First-principles data

r²SCAN+rVV10 run on telluronevskite (Bi₃TeSe₂), temperature: 300 finished: proportion of heat-carrying phonon scattering due to four-phonon interactions in an r2SCAN BTE calculation at 300 K = 10.3 %, cutoff MFP giving half of the total lattice thermal conductivity at 300 K by the BTE with the r2SCAN meta-GGA = 16.7 nm
r²SCAN run on sodalite-type Ca₄Al₆O₁₂Te finished: proportion of heat-carrying phonon scattering due to four-phonon interactions in an r2SCAN BTE calculation at 300 K = 19.7 %
r²SCAN+rVV10 run on Tm2SnTe (space group R-3m), temperature: 300 finished: proportion of heat-carrying phonon scattering due to four-phonon interactions in an r2SCAN BTE calculation at 300 K = 11.0 %, cutoff MFP giving half of the total lattice thermal conductivity at 300 K by the BTE with the r2SCAN meta-GGA = 32.8 nm, relative increase in κ_ph at T = 300 K with all elements monoisotopic (r²SCAN including dispersion forces) = 1.35 %
r²SCAN run on CuGeAsTe (space group Pca2₁, No. 29), temperature: 300 finished: proportion of heat-carrying phonon scattering due to four-phonon interactions in an r2SCAN BTE calculation at 300 K = 11.2 %, cutoff MFP giving half of the total lattice thermal conductivity at 300 K by the BTE with the r2SCAN meta-GGA = 107.6 nm
r²SCAN run on SnV₂O₆ (space group P4₂/mnm, No. 136), temperature: 300 finished: proportion of heat-carrying phonon scattering due to four-phonon interactions in an r2SCAN BTE calculation at 300 K = 10.1 %, cutoff MFP giving half of the total lattice thermal conductivity at 300 K by the BTE with the r2SCAN meta-GGA = 12.7 nm
r²SCAN run on Gd₃GaO (space group Pnma, No. 62), temperature: 300 finished: proportion of heat-carrying phonon scattering due to four-phonon interactions in an r2SCAN BTE calculation at 300 K = 4.5 %, cutoff MFP giving half of the total lattice thermal conductivity at 300 K by the BTE with the r2SCAN meta-GGA = 29.4 nm
r²SCAN run on SrLaZnRuO₆ (space group P2₁, No. 4), temperature: 300 finished: proportion of heat-carrying phonon scattering due to four-phonon interactions in an r2SCAN BTE calculation at 300 K = 6.3 %, cutoff MFP giving half of the total lattice thermal conductivity at 300 K by the BTE with the r2SCAN meta-GGA = 34.9 nm
r²SCAN run on LiMgAlMo3O12 (space group Pna21), temperature: 300 finished: proportion of heat-carrying phonon scattering due to four-phonon interactions in an r2SCAN BTE calculation at 300 K = 36.3 %, cutoff MFP giving half of the total lattice thermal conductivity at 300 K by the BTE with the r2SCAN meta-GGA = 8.4 nm
r²SCAN+D4 run on GeSe (space group Cmcm) finished: proportion of heat-carrying phonon scattering due to four-phonon interactions in an r2SCAN BTE calculation at 300 K = 27.4 %, cutoff MFP giving half of the total lattice thermal conductivity at 300 K by the BTE with the r2SCAN meta-GGA = 17.7 nm, relative increase in κ_ph at T = 300 K with all elements monoisotopic (r²SCAN including dispersion forces) = 3.6 %
r²SCAN run on MgPdTe (space group F4̄3m, No. 216), temperature: 300 finished: proportion of heat-carrying phonon scattering due to four-phonon interactions in an r2SCAN BTE calculation at 300 K = 14.3 %, cutoff MFP giving half of the total lattice thermal conductivity at 300 K by the BTE with the r2SCAN meta-GGA = 31.8 nm
r²SCAN run on NiTeO₄ (space group P2/c, No. 13), temperature: 300 finished: proportion of heat-carrying phonon scattering due to four-phonon interactions in an r2SCAN BTE calculation at 300 K = 2.9 %, cutoff MFP giving half of the total lattice thermal conductivity at 300 K by the BTE with the r2SCAN meta-GGA = 60.4 nm
r²SCAN run on Ca2Mn3O8 (space group C2/m), temperature: 300 finished: proportion of heat-carrying phonon scattering due to four-phonon interactions in an r2SCAN BTE calculation at 300 K = 3.0 %, cutoff MFP giving half of the total lattice thermal conductivity at 300 K by the BTE with the r2SCAN meta-GGA = 60.8 nm
r²SCAN+rVV10 run on Y₅CuTe₄ (space group C2/m, No. 12), temperature: 300 finished: proportion of heat-carrying phonon scattering due to four-phonon interactions in an r2SCAN BTE calculation at 300 K = 9.9 %, cutoff MFP giving half of the total lattice thermal conductivity at 300 K by the BTE with the r2SCAN meta-GGA = 24.7 nm
r²SCAN run on Ga₄Cr₂O₉ (space group P3̄c1, No. 165), temperature: 300 finished: proportion of heat-carrying phonon scattering due to four-phonon interactions in an r2SCAN BTE calculation at 300 K = 6.0 %, cutoff MFP giving half of the total lattice thermal conductivity at 300 K by the BTE with the r2SCAN meta-GGA = 87.0 nm
r²SCAN run on La₂SnSe (space group R3̄m, No. 166), temperature: 300 finished: proportion of heat-carrying phonon scattering due to four-phonon interactions in an r2SCAN BTE calculation at 300 K = 13.3 %, cutoff MFP giving half of the total lattice thermal conductivity at 300 K by the BTE with the r2SCAN meta-GGA = 32.5 nm
r²SCAN+D4 run on silicon monotelluride (space group Pnma, No. 62) finished: proportion of heat-carrying phonon scattering due to four-phonon interactions in an r2SCAN BTE calculation at 300 K = 19.0 %, cutoff MFP giving half of the total lattice thermal conductivity at 300 K by the BTE with the r2SCAN meta-GGA = 17.3 nm
r²SCAN+rVV10 run on Cu₂InS₃ (space group Cc, No. 9), temperature: 300 finished: proportion of heat-carrying phonon scattering due to four-phonon interactions in an r2SCAN BTE calculation at 300 K = 20.4 %, cutoff MFP giving half of the total lattice thermal conductivity at 300 K by the BTE with the r2SCAN meta-GGA = 187.5 nm
r²SCAN run on Gd₃GaO₆ (space group Cmc2₁, No. 36), temperature: 300 finished: proportion of heat-carrying phonon scattering due to four-phonon interactions in an r2SCAN BTE calculation at 300 K = 4.8 %, cutoff MFP giving half of the total lattice thermal conductivity at 300 K by the BTE with the r2SCAN meta-GGA = 65.7 nm
r²SCAN+rVV10 run on BiInTe (space group P3̄m1, No. 164), temperature: 300 finished: proportion of heat-carrying phonon scattering due to four-phonon interactions in an r2SCAN BTE calculation at 300 K = 25.7 %, cutoff MFP giving half of the total lattice thermal conductivity at 300 K by the BTE with the r2SCAN meta-GGA = 37.4 nm
r²SCAN run on Cd₃MnTe₄ (space group I4̄2m, No. 121), temperature: 300, grain: 50 finished: proportion of heat-carrying phonon scattering due to four-phonon interactions in an r2SCAN BTE calculation at 300 K = 28.0 %, cutoff MFP giving half of the total lattice thermal conductivity at 300 K by the BTE with the r2SCAN meta-GGA = 216.6 nm, κ_L/κ_L,bulk for a grain size of 50 nm (r2SCAN, 300 K) = 32.1 %